Calculated properties

[PBEsol] cubic La3SnC (space group Pm-3m): ω_log = 12.1 meV, London penetration depth λ_L in the clean limit = 94 nm, clean-limit coherence length = 52 nm, spread of SC gap Δ(k) over the FS = 88 %, λ × mean-squared phonon energy = 333 meV²
[PBEsol] orthorhombic YIrC2 (space group Amm2): ω_log = 23.1 meV, London penetration depth λ_L in the clean limit = 72 nm, clean-limit coherence length = 1248 nm, λ × mean-squared phonon energy = 634 meV²
[PBEsol] cubic Ti4Mo3Zn (space group Im-3m): ω_log = 16.4 meV, London penetration depth λ_L in the clean limit = 50 nm, clean-limit coherence length = 21 nm, spread of SC gap Δ(k) over the FS = 43 %, λ × mean-squared phonon energy = 379 meV²
[PBEsol] Li2LaSb (space group Fm-3m): ω_log = 11.8 meV, London penetration depth λ_L in the clean limit = 45 nm, clean-limit coherence length = 1327 nm, λ × mean-squared phonon energy = 187 meV²
[PBEsol] rhombohedral Sc2TaWC4 (space group R-3m): ω_log = 22.2 meV, London penetration depth λ_L in the clean limit = 75 nm, clean-limit coherence length = 35 nm, spread of SC gap Δ(k) over the FS = 47 %, λ × mean-squared phonon energy = 1355 meV²
[PBEsol] tetragonal LuZrGe (space group P4/nmm): ω_log = 14.2 meV, London penetration depth λ_L in the clean limit = 71 nm, clean-limit coherence length = 712 nm, λ × mean-squared phonon energy = 125 meV², thermodynamic critical magnetic field at 0 K = 5 mT
[PBEsol] cubic LiRhIn2 (space group Fm-3m): ω_log = 11.7 meV, λ × mean-squared phonon energy = 93 meV²
[PBEsol] tetragonal Ba2RhH4 (space group I4/mmm): ω_log = 17.2 meV, λ × mean-squared phonon energy = 1079 meV²
[PBEsol] Ti2H5 (space group R-3m): ω_log = 21.2 meV, London penetration depth λ_L in the clean limit = 61 nm, clean-limit coherence length = 720 nm, λ × mean-squared phonon energy = 685 meV²
[PBEsol] RhBe (space group Pm-3m): ω_log = 22.7 meV, London penetration depth λ_L in the clean limit = 26 nm, clean-limit coherence length = 3753 nm, λ × mean-squared phonon energy = 314 meV²
[PBEsol] tetragonal Y2NbRu3 (space group P4/mmm): ω_log = 15.6 meV, λ × mean-squared phonon energy = 43 meV²